DFT results

Calculations on a neutral Sr interstitial in SrRh6GeAs3 [P-6m2] (33-atom cell, from the pure elements) with PET-MAD-S 1.6 (machine-learned potential) yield a formation energy of 6.9 eV.